DFT results

crystal & symmetry & case & method & result \\
\hline
orthorhombic Fe$_6$CoNi & No. 38 & (001) plane strained biaxially by +0.5% & PET-OMat-S (machine-learned potential) & strain energy 0.549 meV/atom; mean in-plane normal stress in the tension-positive convention 1.515 GPa \\
anti-Ruddlesden-Popper Ba$_4$Sb$_2$O & No. 139 & [110] axis strained uniaxially by +1.5% & MACE-MPA-0 (machine-learned potential) & strain energy 1.327 meV/atom; longitudinal stress in uniaxial tension (+) or compression (−) 0.758 GPa \\
anatase TiO2 & I41/amd & -3% biaxial strain in the (001) plane & CHGNet 0.3.0+D3(BJ) (machine-learned potential) & strain energy 15.31 meV/atom; mean in-plane normal stress in the tension-positive convention -6.878 GPa \\
monoclinic GeSiN$_2$O & No. 8 & -3.6% biaxial strain in (001), no Poisson relaxation & DFT-PBEsol & strain energy 31.49 meV/atom; mean in-plane normal stress in the tension-positive convention -11.31 GPa \\
SiGe & Pmma & +1.2% uniaxial strain along [001] & Tersoff (force field) & strain energy 1.000 meV/atom; longitudinal stress in uniaxial tension (+) or compression (−) 1.260 GPa \\
trigonal GaAlAsSb & No. 156 & +1.6% biaxial strain in (0001), no Poisson relaxation & DFT-PBE & strain energy 5.516 meV/atom; mean in-plane normal stress in the tension-positive convention 2.059 GPa \\
orthorhombic Ag$_2$CuSn & No. 25 & under uniaxial strain of +2% in the [010] direction, other dimensions fixed & SevenNet-l3i5 (machine-learned potential) & strain energy 1.964 meV/atom; longitudinal stress in uniaxial tension (+) or compression (−) 1.693 GPa \\
AsB3O6 & C2 & +3% uniaxial strain along [001], other dimensions held & DFT-PBEsol & strain energy 5.104 meV/atom; longitudinal stress in uniaxial tension (+) or compression (−) 5.197 GPa; reciprocal of the direction-averaged inverse hole effective mass 3.175 m_e \\
barium monoferrite (BaFe$_2$S$_4$) & No. 87 & (001) plane strained biaxially by +1.6% & MACE-MPA-0 (machine-learned potential) & strain energy 2.404 meV/atom; mean in-plane normal stress in the tension-positive convention 1.111 GPa \\
BaSrTi2O6 & P4/mmm & -0.5% biaxial strain in the (110) plane & rigid-ion Morse (force field) & strain energy 0.693 meV/atom; mean in-plane normal stress in the tension-positive convention -1.785 GPa \\
orthorhombic ScNbH$_2$ & No. 47 & under uniaxial strain of +2.4% in the [100] direction, other dimensions fixed & MACE-MPA-0 (machine-learned potential) & strain energy 3.158 meV/atom; longitudinal stress in uniaxial tension (+) or compression (−) 3.509 GPa \\
orthorhombic WCrGe$_2$Si$_2$ & No. 38 & (100) plane strained biaxially by +2% & MACE-MPA-0 (machine-learned potential) & strain energy 13.59 meV/atom; mean in-plane normal stress in the tension-positive convention 7.298 GPa \\
w-BN & P63mc & -1% uniaxial strain along [11-20] & PBE+D3 & strain energy 1.728 meV/atom; longitudinal stress in uniaxial tension (+) or compression (−) -9.415 GPa \\
orthorhombic Sc$_3$AlGaN$_5$ & No. 44 & +2.25% biaxial strain in (010), no Poisson relaxation & DFT-r2SCAN & strain energy 16.96 meV/atom; mean in-plane normal stress in the tension-positive convention 10.89 GPa \\
Mo$_3$S$_4$Te$_2$ & - & 2D sheet, +1.6% uniaxial strain along the shortest lattice vector & Stillinger-Weber (force field) & strain energy 1.889 meV/atom; in-plane uniaxial stress (+ tensile, − compressive) 1.213 N/m \\
B2 potassium iodide & - & (110) plane strained biaxially by +0.8% & DFT-PBEsol & strain energy 0.348 meV/atom; mean in-plane normal stress in the tension-positive convention 0.193 GPa \\